DFT results

| Formula | Case | Theory | Remark | Result |
|---|---|---|---|---|
| the transition state of the gas-phase ligand exchange Al(C2H5)3 + Si2H6 → AlH(C2H5)2 + CH3CH2SiH2SiH3 | singlet path | ωB97X-D3(BJ) | - | interatomic distance R(Si-C) of the incipient bond 2.26 Å; forming-bond Si-C Mayer BO 0.53 |
| second transition state in the aqueous cleavage of the Si-C bond of Si(OH)3-CH2SiH3 (a cluster model of SiC or SiCO) by HF2⁻ | 6 further explicit waters, etchant at 1 mol/L, associative path; at this point: Si-C breaks and 3 H transfers | B3LYP-D4/C-PCM | - | Si(central)–C(leaving) bond length 2.757 Å; imaginary frequency (absolute value) 276 cm⁻¹ |
| gaseous SiMeF | name: fluoro(methyl)silicon | ωB97X-D3(BJ) | - | silicon–carbon distance 1.886 Å; silicon–fluorine distance 1.625 Å; θ(C–Si–F) 98 degrees |
| pre-reaction complex of the gas-phase silylation AlH(CH3)2 + Si2Cl6 → AlH(SiCl3)(CH3) + SiCl3CH3 | singlet state | ωB97X-D3(BJ) | - | Si–C distance (bond formed in the reaction) 4.71 Å; Si-C MBO (bond formed on reaction) 0.00 |
| the product complex of the gas-phase reaction Hf(CH3O)(MeCp)2(CH3) + SiH(NH2)3 → HfH(CH3O)(MeCp)2 + Si(CH3)(NH2)3 | singlet; second reactant: a molecular model of a hydride on nitride; surface modeled: silicon nitride | ωB97X-D3(BJ) | - | Si–C distance (bond formed in the reaction) 1.87 Å; Si-C MBO (bond formed on reaction) 1.14 |
| prereaction complex for Al(CH3)3(g) + Si(NH2)4(g) → Al(CH3)2(NH2)(g) + Si(CH3)(NH2)3(g) | singlet; second reactant: a molecular model of an amino group; surface modeled: silicon nitride | ωB97X-D3(BJ) | - | Si–C distance (bond formed in the reaction) 3.90 Å; Si-C MBO (bond formed on reaction) 0.00 |
| intermediate in the aqueous cleavage of the Si-C bond of Si(OH)3-CH2SiH3 (a cluster model of SiC or SiCO) by F⁻ | 6 further explicit waters, etchant at 1 mol/L, associative path; at this point: adduct | B3LYP-D4/C-PCM | - | Si(central)–C(leaving) bond length 1.882 Å; new Si–F bond length 1.822 Å; entering group–reaction centre–leaving group bond angle 90 degrees |
| gas-phase insertion Si(CH3)3(N(CH3)2) + SiH2 → CH3N(CH3)Si(CH3)2SiH2CH3 | - | ωB97X-D3(BJ) | - | bond length r(Si–C) (reactant 1, reacting bond) 1.87 Å; Si–C Mayer bond order in the first reactant (reacting bond) 1.13; Hirshfeld charge of Si in the first reactant 0.41 e |
| gaseous Si(CH2Ph)(OMe)3 | - | PBE0-D3(BJ) | - | R(Si-C), central atom-ligand 1.865 Å; closest Si-O separation between the central atom and its ligands 1.630 Å; longest center-to-ligand Si-O distance 1.641 Å; intrinsic atomic orbital partial charge on the central silicon 1.70 e; QTAIM atomic charge q(Si) at the central atom 3.17 e |
| intermediate in the aqueous cleavage of the Si-C bond of Si(OH)3-C2H5 (a cluster model of a low-k film, as made or after a plasma) by F⁻ | 3 further explicit waters, etchant at 1 mol/L, associative path; at this point: adduct | B3LYP-D4/C-PCM | - | Si(central)–C(leaving) bond length 1.886 Å; new Si–F bond length 1.802 Å; entering group–reaction centre–leaving group bond angle 91 degrees |
| transition state of the gas-phase ligand exchange Mo(CH2CHCH2)Cp(CO)2 + SiH2Cl2 → MoCpCl(CO)2 + SiH2ClCH2CHCH2 | singlet PES | ωB97X-D3(BJ) | - | interatomic distance R(Si-C) of the incipient bond 1.90 Å; forming-bond Si-C Mayer BO 0.94 |
| gas-phase insertion transition state [Si(CH3)4···SiH2]‡ leading to CH3SiH2Si(CH3)2CH3 | singlet PES | ωB97X-D3(BJ) | - | Si-C distance (breaking bond) 2.15 Å; Mayer bond order for the Si-C bond being cleaved 0.58; silicon–silicon separation in the developing bond 2.43 Å; MBO of the forming Si–Si bond 0.67; interatomic distance R(Si-C) of the incipient bond 2.20 Å; forming-bond Si-C Mayer BO 0.59 |
| intermediate in the aqueous cleavage of the Si-C bond of Si(OH)3-CH3 (a cluster model of a low-k organosilicate) by OH⁻ | 3 further explicit waters, etchant at 1 mol/L, associative path; at this point: adduct | B3LYP-D4/C-PCM | - | Si(central)–C(leaving) bond length 1.886 Å |
| the transition state of the gas-phase protolysis SiH(CH3)3 + N2H4 → SiH(CH3)2(NHNH2) + CH4 | singlet path | ωB97X-D3(BJ) | - | Si-C distance (breaking bond) 2.43 Å; Mayer bond order for the Si-C bond being cleaved 0.49; H-N distance (breaking bond) 1.16 Å; Mayer bond order for the H-N bond being cleaved 0.57; interatomic distance R(Si-N) of the incipient bond 1.88 Å; forming-bond Si-N Mayer BO 0.79 |
| third intermediate in the aqueous cleavage of the Si-C bond of Si(OH)3-CH2SiH3 (a cluster model of SiC or SiCO) by H3PO4 | 3 further explicit waters, etchant at 1 mol/L, dissociative path; at this point: with the bond broken and nothing in its place | B3LYP-D4/C-PCM | - | Si(central)–C(leaving) bond length 4.034 Å |
| intermediate in the aqueous cleavage of the Si-C bond of SiF3-CH3 (a cluster model of a low-k organosilicate) by H3PO4 | 3 further explicit waters, etchant at 1 mol/L, associative path; at this point: adduct | B3LYP-D4/C-PCM | - | Si(central)–C(leaving) bond length 1.856 Å; new Si–O bond length 1.706 Å; entering group–reaction centre–leaving group bond angle 121 degrees |
| gaseous SiEt(OMe)3⁺ | doublet, cation of: ethyltrimethoxysilane | ωB97X-D3(BJ) | - | Si–C distance (center to ligand) 2.160 Å; Si–O distance (center to ligand) 1.587 Å; narrowest C–Si–O angle 100 degrees; largest angle subtended at Si by C and O 101 degrees; angle subtended at Si by two O atoms 117 degrees |
| second transition state in the aqueous cleavage of the Si-C bond of Si(OSiH3)3-CH3 (a cluster model of a low-k organosilicate) by F⁻ | 3 further explicit waters, etchant at 1 mol/L, associative path; at this point: Si-O forms, Si-C breaks and H transfer | B3LYP-D4/C-PCM | - | Si(central)–C(leaving) bond length 2.228 Å; imaginary frequency (absolute value) 1440 cm⁻¹; silicon–oxygen separation along the forming bond 1.898 Å; attack angle relative to the bond to the leaving group 77 degrees |
| third transition state in the aqueous cleavage of the Si-C bond of SiF3-CH(SiH3)2 (a cluster model of SiC or SiCO) by HF2⁻ | 3 further explicit waters, etchant at 1 mol/L, associative path; at this point: Si-C breaks and 3 H transfers | B3LYP-D4/C-PCM | - | Si(central)–C(leaving) bond length 2.464 Å; imaginary frequency (absolute value) 906 cm⁻¹ |
| second transition state in the aqueous oxidation of the Si-C bond of Si(OH)3-CH3 (a cluster model of a low-k organosilicate) by HO2⁻ | 3 further explicit waters, etchant at 1 mol/L, multistep oxidation; at this point: C-O forms, Si-C breaks, O-O breaks and H transfer | B3LYP-D4/C-PCM | - | Si(central)–C(leaving) bond length 2.099 Å; imaginary frequency (absolute value) 561 cm⁻¹ |
| the transition state of the gas-phase silylation SiCl(CH3)3 + SiH4 → CH3SiCl(CH3)SiH3 + CH4 | singlet path | ωB97X-D3(BJ) | - | Si-C distance (breaking bond) 2.16 Å; Mayer bond order for the Si-C bond being cleaved 0.64; H-Si distance (breaking bond) 1.79 Å; Mayer bond order for the H-Si bond being cleaved 0.34; silicon–silicon separation in the developing bond 2.58 Å; MBO of the forming Si–Si bond 0.51 |
| gaseous Si(vinyl)F3 | name: trifluoro(vinyl)silane | ωB97X-D3(BJ) | - | Si–C distance (center to ligand) 1.827 Å; Si–F distance (center to ligand) 1.583 Å; narrowest C–Si–F angle 110 degrees; largest angle subtended at Si by C and F 112 degrees; smallest angle subtended at silicon by two bonded fluorine atoms 106 degrees; maximum bond angle θ(F-Si-F) 108 degrees |
| gaseous SiMe(OSiH3) | name: methyl(siloxo)silicon | ωB97X-D3(BJ) | - | Si–C distance (center to ligand) 1.889 Å; Si–O distance (center to ligand) 1.658 Å; C-Si-O angle (at the central atom) 98 degrees |
| gaseous Si(CH2SiMe3)F3⁻ | doublet, anion of: trifluoro(trimethylsilylmethyl)silane | ωB97X-D3(BJ) | the ion is at best metastable | Si–C distance (center to ligand) 1.901 Å; shortest center-to-ligand Si-F distance 1.651 Å; largest Si–F separation between centre and ligand 1.711 Å; smallest C-Si-F angle (at the central atom) 95 degrees; largest C-Si-F angle (at the central atom) 107 degrees; smallest F-Si-F angle (at the central atom) 93 degrees |